First-principles data

rhodium thermal ALD on Rh(111), metal precursor [RhCl(PF3)2]2, second reactant CH3CH2I, third reactant H2, doses: 10 Pa for 2 s then 100 Pa for 10 s then 100 Pa for 10 s, with 5 s purges by a mean-field microkinetic model on RPBE//rev-vdW-DF2 (worse than guessing on published processes) (remark: this model missed its lab check; self-limited growth) -> net growth per cycle of rhodium at a deposition temperature of 100 °C 2.9 atoms/nm², net growth per cycle of rhodium at a deposition temperature of 200 °C 6.5 atoms/nm², net growth per cycle of rhodium at a deposition temperature of 300 °C 6.7 atoms/nm²
wurtzite AlN alloyed with Gd at 33.3% of the cation sites, (0001) film at +1% biaxial strain, one quasi-random Al32Gd16N48 cell, uniform polarization reversal through the layered hexagonal structure by DFT-PBEsol -> c-axis spontaneous polarization, half the polarization change on switching 101.5 μC cm⁻²
O at the coincidence boundary between Mo (110) and Ti (0001), one solute atom per 1.05 nm², matched at 15:14 surface cells, rotated by 0.4°, Ti strained by 1.4% and -0.6% by DFT-r2SCAN (remark: not checked against measurements; an idealized interface, with no sites tried inside the Ti; the partner has distorted; a lower, rearranged form isn't counted; the host has moments that may be an artifact) -> free-surface segregation energy from an interstitial site in bulk Mo (negative if bound) (solute on the Ti fracture surface) -5.85 eV
B3 aluminium antimonide, substitutional arsenic impurity at the antimony site, neutral, 1e20 defects/cm³, 300 K, relaxation-time approximation by HSE06 (partly with r²SCAN force constants) + T-matrix and Boltzmann transport (remark: the same calculation in r2SCAN missed its lab check) -> frequency up to which the spectral thermal conductivity integrates to 50% of κ$_{lat}$ 1.4 THz, cutoff phonon mean free path for 50% accumulation of κ$_{lat}$ 370 nm
hexagonal ruthenium metal (Ru) in P6$_{3}$/mmc, Hf on Ru's site at the top of the slip by 1/3[-12-10] on (10-10) by PBEsol on r²SCAN geometries (remark: not checked against measurements; the reference site may not be converged) -> ΔE$_{seg}$ (site adjacent to the fault plane, nearest position, negative = segregation favored) -0.917 eV
free-standing Hf$_{0.5}$Zr$_{0.5}$O$_{2}$ slab (parent phase: tetragonal P42/nmc, orientation: (001), cation layers: 6), indexed on a 3.6 × 3.6 × 5.2 Å cell, Hf and Zr in alternate planes, 2×1 cell, bare by LDA on r²SCAN+rVV10 geometries (remark: not checked against measurements) -> E$_{rel}$ of the parent crystal (reference: bulk monoclinic P21/c) 84.5 meV per cation
aqueous conversion of [In(C7H5O2)(H2O)5]²⁺ (octahedral, singlet, ligand bound by 1 carboxyl O) to [In(C7H5O2)(H2O)4]²⁺ (octahedral, singlet, ligand bound by 2 carboxyl O), balanced by liquid water; ligand, in any protonation state: benzoate by r²SCAN-D4/SMD//B3LYP-D4 with no outer waters (remark: not checked against measurements) -> standard ΔG at 25 °C 15.3 kJ/mol
amorphous MoO$_{3}$ with an OH density of 4.1 nm⁻², as a model of native Mo oxide, reaction O-H* + MoO2Br2 → O-MoOBr2(OH)*, 1.46 nm² cell by optB88-vdW//r²SCAN+rVV10 (remark: not checked against measurements; one patch of a glass that a learned potential made) -> energy of the adsorbed products relative to the separated reactants -0.76 eV
gas-phase dissociative electron attachment e⁻ + InMe(OSiMe3) → InMe⁻ + OSiMe3 by B2GP-PLYP-D3(BJ)//ωB97X-D3(BJ) (remark: not checked against measurements) -> thermodynamic threshold energy at 0 K 2.64 eV
amorphous In-Ga oxide (In:Ga = 1:1), O atom (neighbours In at 2.19 Å (which has 4 O), In at 2.20 Å (5 O), In at 2.21 Å (6 O), In at 2.24 Å (5 O); 2.76 Å from the defect) at an O vacancy (charge 0; the missing O was bonded to 2 In and 1 Ga; nearest metals Ga at 1.7 Å, In at 1.9 Å, In at 2.0 Å, Ga at 3.7 Å and In at 3.7 Å), 1 eV broadening, energy scale calibrated to ZnO's measured peak by LAK with a full core hole on r²SCAN geometries (remark: not checked against measurements; a learned potential made the glass; the structure isn't a minimum in HSE06) -> O K-edge absorption cross section at the 1st of 3 peaks 1.06 Mb, O K-edge XANES peak height (absolute cross section, 2nd of 3 peaks) 0.60 Mb, O K-edge XANES intensity at the top of peak 3 of 3 (as a cross section) 0.86 Mb
dissociation of gaseous CH$_{2}$FCHF⁺ into CH$_{2}$FCH and F⁺, parent molecule: 1,2-difluoroethyl radical by ωB97M-V//ωB97X-D3(BJ) (remark: not checked against measurements; a ground state's spin is unsure) -> 0 K dissociation energy 14.29 eV
monoclinic HfO2 in P21/c, Ru on Hf's site, net spin 3 μB at charge +1 and 2 μB at charge 0 by HISS (remark: such values missed their lab check) -> spectral width of the emission at T = 0 K (e⁻ capture, initial q = +1) 0.54 eV